| crystal | symmetry | functional | net magnetization [Bohr magnetons per atom] |
|---|---|---|---|
| HfMoO5 | Pbcn | r²SCAN+rVV10 | 0.00 |